Simulation summary

MgBeO2 (space group Cm) was studied in DFT-PBEsol, where its volume equals 9.2 Å³/atom.
Within DFT-PBEsol, AuCu4Sb (space group F-43m) is found to have a bulk modulus of 138 GPa.
Zn3STe2 (space group P3m1) was studied in DFT-PBEsol, where its mean electron mass equals 0.11 m_e.
Within DFT-PBEsol, Ba2SrGa3 (space group P-1) is found to have a transverse speed of sound in a polycrystal of 1.546 km/s and an elastic Debye temperature of 155.8 K.
Within DFT-HSE06, HgGa2PbCl4 (space group C2/m) is found to have a mean electron mass of 0.42 m_e.
Within DFT-r2SCAN, KGaS2 (space group I4/mcm) is found to have an energy of formation of -1.21 eV/atom.
BaCu2GeS3Se (space group P1) ((100) plane strained biaxially by +1%) was studied in DFT-r2SCAN, where its volume equals 23.3 Å³/atom.
PtAu (space group P-3m1) was studied in BEEF-vdW, where its resistivity times mean free path, ρλ (in the basal plane) equals 7.025 10⁻¹⁶ Ω m² and its resistivity times mean free path, ρλ (along c) equals 12.78 10⁻¹⁶ Ω m².
In2B2PSb3 (space group P3m1) was studied in DFT-r2SCAN (remark: without LO-TO splitting), where its top optical phonon equals 633 cm-1.
Within DFT-PBEsol, Cd2Ni3Si (space group R-3m) (remark: without LO-TO splitting) is found to have a top optical phonon of 402 cm-1.
Within GW (G₀W₀@r2SCAN), InZnF3 (space group Pm-3m) is found to have a calculated band gap of 4.93 eV.
GaAl6Sb3As4 (space group C2/m) was studied in PET-MAD-S 1.6 (machine-learned potential) (remark: without LO-TO splitting), where its top optical phonon equals 268 cm-1.